DFT results

Q: What does PBE0-D3(BJ) give for the gas-phase reaction TiCl4(thf) → TiCl4 + THF (thf: tetrahydrofuran)?
A: The interatomic distance from titanium to the oxygen atom of the leaving ligand in the reactant is 2.215 Å, the Wiberg-Mayer bond order to the leaving group (total) is 0.26, the reciprocal of the compliance constant of the bond that breaks is 59 N/m, the net Bader charge on the leaving group in the reactant is 0.06 e and the vertical electronic dissociation energy (unrelaxed fragments) is 108 kJ mol⁻¹.

Q: What does PBE0-D3(BJ) give for the gas-phase reaction TiCl3(OiPr) → TiCl3 + OiPr?
A: The interatomic distance from titanium to the oxygen atom of the leaving ligand in the reactant is 1.715 Å, the Wiberg-Mayer bond order to the leaving group (total) is 1.25, the reciprocal of the compliance constant of the bond that breaks is 495 N/m, the net Bader charge on the leaving group in the reactant is -0.42 e and the vertical electronic dissociation energy (unrelaxed fragments) is 431 kJ mol⁻¹.

Task: estimate the PBE0-D3(BJ) result for the gas-phase reaction TiCl3(OEt) → TiCl3 + OEt.
Answer: interatomic distance from titanium to the oxygen atom of the leaving ligand in the reactant 1.716 Å, Wiberg-Mayer bond order to the leaving group (total) 1.23, reciprocal of the compliance constant of the bond that breaks 510 N/m, net Bader charge on the leaving group in the reactant -0.43 e and vertical electronic dissociation energy (unrelaxed fragments) 424 kJ mol⁻¹

Q: What does PBE0-D3(BJ) give for the gas-phase reaction Ti(OMe)3(OEt) → Ti(OMe)2(OEt) + OMe?
A: The interatomic distance from titanium to the oxygen atom of the leaving ligand in the reactant is 1.799 Å, the Wiberg-Mayer bond order to the leaving group (total) is 0.94, the reciprocal of the compliance constant of the bond that breaks is 328 N/m, the net Bader charge on the leaving group in the reactant is -0.59 e and the vertical electronic dissociation energy (unrelaxed fragments) is 430 kJ mol⁻¹.

Task: estimate the PBE0-D3(BJ) result for the gas-phase reaction Ti(NMe2)(OH)3 → Ti(NMe2)(OH)2 + OH.
Answer: interatomic distance from titanium to the oxygen atom of the leaving ligand in the reactant 1.816 Å, Wiberg-Mayer bond order to the leaving group (total) 0.95, reciprocal of the compliance constant of the bond that breaks 335 N/m, net Bader charge on the leaving group in the reactant -0.61 e and vertical electronic dissociation energy (unrelaxed fragments) 487 kJ mol⁻¹

Task: estimate the PBE0-D3(BJ) result for the gas-phase reaction Ti(OMe)4 → Ti(OMe)3 + OMe.
Answer: interatomic distance from titanium to the oxygen atom of the leaving ligand in the reactant 1.792 Å, Wiberg-Mayer bond order to the leaving group (total) 0.96, reciprocal of the compliance constant of the bond that breaks 346 N/m, net Bader charge on the leaving group in the reactant -0.58 e and vertical electronic dissociation energy (unrelaxed fragments) 445 kJ mol⁻¹